Crystal & Symmetry & Functional & Result \\
\hline
In7Ga3 & P-1 & DFT (r2SCAN) & per-atom electron population of the occupied Ga(4p) states 2.0; occupied Ga 4p band center relative to the Fermi level -3.32 eV \\
Ti6CoZn & I4/mmm & DFT (r2SCAN) & per-atom electron population of the occupied Ti(3d) states 3.0; occupied Ti 3d band center relative to the Fermi level -1.27 eV; per-atom electron population of the occupied Co(3d) states 7.8; occupied Co 3d band center relative to the Fermi level -2.39 eV; per-atom electron population of the occupied Zn(3d) states 9.9; occupied Zn 3d band center relative to the Fermi level -7.43 eV \\
BaBi2CoO2(PO4)2 & P2_1/c & r2SCAN+U & per-atom electron population of the occupied Ba(5p) states 6.0; Ba 5p-band center vs. VBM (occupied states) -10.74 eV; per-atom electron population of the occupied Bi(6s) states 1.8; Bi 6s-band center vs. VBM (occupied states) -8.39 eV; per-atom electron population of the occupied Bi(6p) states 1.3; Bi 6p-band center vs. VBM (occupied states) -3.99 eV \\
CrMnGaC & R3m & DFT (r2SCAN) & per-atom electron population of the occupied Ga(4p) states 2.3; occupied Ga 4p band center relative to the Fermi level -3.91 eV; per-atom electron population of the occupied C(2p) states 3.3; occupied C 2p band center relative to the Fermi level -5.18 eV \\
C16H15FO4 & P-1 & r2SCAN+rVV10 & per-atom electron population of the occupied C(2p) states 2.7; C 2p-band center vs. VBM (occupied states) -4.69 eV; per-atom electron population of the occupied H(1s) states 0.7; H 1s-band center vs. VBM (occupied states) -4.82 eV; per-atom electron population of the occupied O(2p) states 4.5; O 2p-band center vs. VBM (occupied states) -3.84 eV \\
Zr2NbSn & P4/mmm & DFT (r2SCAN) & per-atom electron population of the occupied Zr(4d) states 3.1; occupied Zr 4d band center relative to the Fermi level -1.51 eV; per-atom electron population of the occupied Nb(4d) states 4.3; occupied Nb 4d band center relative to the Fermi level -1.17 eV; per-atom electron population of the occupied Sn(5s) states 1.3; occupied Sn 5s band center relative to the Fermi level -7.93 eV \\
TaCrGaC & P6_3mc & DFT (r2SCAN) & per-atom electron population of the occupied Ga(4p) states 2.2; occupied Ga 4p band center relative to the Fermi level -3.29 eV; per-atom electron population of the occupied C(2p) states 3.3; occupied C 2p band center relative to the Fermi level -4.82 eV \\
MgPd4Te & Amm2 & DFT (r2SCAN) & per-atom electron population of the occupied Pd(4d) states 9.5; occupied Pd 4d band center relative to the Fermi level -2.79 eV; per-atom electron population of the occupied Te(5s) states 1.8; occupied Te 5s band center relative to the Fermi level -12.62 eV; per-atom electron population of the occupied Te(5p) states 4.1; occupied Te 5p band center relative to the Fermi level -5.21 eV \\
RbKMnBr4 & P2_1/m & r2SCAN+U+rVV10 & per-atom electron population of the occupied Br(4p) states 5.7; Br 4p-band center vs. VBM (occupied states) -1.47 eV \\
La2IrPdZn & P4/nmm & DFT (r2SCAN) & per-atom electron population of the occupied Pd(4d) states 9.4; occupied Pd 4d band center relative to the Fermi level -3.25 eV; per-atom electron population of the occupied Zn(3d) states 10; occupied Zn 3d band center relative to the Fermi level -7.46 eV \\
Ta4ZnSi & P4/mcc & DFT (r2SCAN) & per-atom electron population of the occupied Ta(5d) states 4.2; occupied Ta 5d band center relative to the Fermi level -2.19 eV; per-atom electron population of the occupied Zn(3d) states 9.9; occupied Zn 3d band center relative to the Fermi level -7.45 eV; per-atom electron population of the occupied Si(3p) states 3.0; occupied Si 3p band center relative to the Fermi level -4.36 eV \\
SrPdPtBi2 & P21/m & r2SCAN+rVV10 & per-atom electron population of the occupied Bi(6p) states 3.6; occupied Bi 6p band center relative to the Fermi level -3.29 eV \\
K2Sc2PuS6 & C2/m & r2SCAN+rVV10 & per-atom electron population of the occupied S(3p) states 4.8; S 3p-band center vs. VBM (occupied states) -2.11 eV \\
Ca2PdO4 & Pbam & DFT (r2SCAN) & per-atom electron population of the occupied Pd(4d) states 7.9; Pd 4d-band center vs. VBM (occupied states) -3.63 eV; per-atom electron population of the occupied O(2p) states 5.1; O 2p-band center vs. VBM (occupied states) -2.47 eV \\
Fr2HgPo2 & C2/m & r2SCAN+rVV10 & per-atom electron population of the occupied Hg(5d) states 9.9; Hg 5d-band center vs. VBM (occupied states) -7.01 eV; per-atom electron population of the occupied Po(6p) states 5.0; Po 6p-band center vs. VBM (occupied states) -1.10 eV \\
Y4NiSb & P2_1/m & DFT (r2SCAN) & per-atom electron population of the occupied Y(4d) states 2.1; occupied Y 4d band center relative to the Fermi level -1.61 eV; per-atom electron population of the occupied Ni(3d) states 8.8; occupied Ni 3d band center relative to the Fermi level -2.13 eV; per-atom electron population of the occupied Sb(5s) states 1.5; occupied Sb 5s band center relative to the Fermi level -9.78 eV \\
RbScP2S6 & Fdd2 & r2SCAN+rVV10 & per-atom electron population of the occupied Rb(4p) states 6.0; Rb 4p-band center vs. VBM (occupied states) -9.57 eV; per-atom electron population of the occupied Sc(3d) states 1.6; per-atom electron population of the occupied P(3p) states 2.9; per-atom electron population of the occupied S(3p) states 4.6; S 3p-band center vs. VBM (occupied states) -1.90 eV \\
CaIrInGa & C2/m & DFT (r2SCAN) & per-atom electron population of the occupied Ga(4s) states 1.3; occupied Ga 4s band center relative to the Fermi level -6.53 eV; per-atom electron population of the occupied Ga(4p) states 2.3; occupied Ga 4p band center relative to the Fermi level -3.09 eV \\
TlCdCl3 & Pnma & r2SCAN+rVV10 & per-atom electron population of the occupied Tl(6s) states 1.9; Tl 6s-band center vs. VBM (occupied states) -3.05 eV; per-atom electron population of the occupied Tl(6p) states 0.8; per-atom electron population of the occupied Cd(4d) states 10; Cd 4d-band center vs. VBM (occupied states) -7.31 eV; per-atom electron population of the occupied Cl(3p) states 5.6 \\
VCo2Al3 & P4/mmm & DFT (r2SCAN) & per-atom electron population of the occupied V(3d) states 4.0; occupied V 3d band center relative to the Fermi level -1.60 eV; per-atom electron population of the occupied Co(3d) states 8.1; occupied Co 3d band center relative to the Fermi level -1.91 eV; per-atom electron population of the occupied Al(3p) states 2.3; occupied Al 3p band center relative to the Fermi level -3.99 eV \\
Ta2Rh2GaSb & I-42d & DFT (r2SCAN) & per-atom electron population of the occupied Ga(4p) states 2.5; Ga 4p-band center vs. VBM (occupied states) -2.20 eV; per-atom electron population of the occupied Sb(5s) states 1.5; Sb 5s-band center vs. VBM (occupied states) -10.35 eV; per-atom electron population of the occupied Sb(5p) states 3.5; Sb 5p-band center vs. VBM (occupied states) -3.81 eV \\
PbGaPuO5 & C2/c & r2SCAN+U & per-atom electron population of the occupied Pb(6s) states 1.8; Pb 6s-band center vs. VBM (occupied states) -5.49 eV; per-atom electron population of the occupied Pb(6p) states 0.8; Pb 6p-band center vs. VBM (occupied states) -3.10 eV; per-atom electron population of the occupied Ga(4s) states 0.6; Ga 4s-band center vs. VBM (occupied states) -6.29 eV \\
C16H15BrCl3NO2 & P-1 & r2SCAN+rVV10 & per-atom electron population of the occupied N(2p) states 3.5; N 2p-band center vs. VBM (occupied states) -5.97 eV; per-atom electron population of the occupied Br(4p) states 5.0; Br 4p-band center vs. VBM (occupied states) -2.76 eV; per-atom electron population of the occupied Cl(3p) states 5.1; Cl 3p-band center vs. VBM (occupied states) -3.83 eV \\
Y2BiFeO7 & Imma & r2SCAN+U & per-atom electron population of the occupied Fe(3d) states 5.6; Fe 3d-band center vs. VBM (occupied states) -5.82 eV; per-atom electron population of the occupied O(2p) states 5.0; O 2p-band center vs. VBM (occupied states) -3.08 eV \\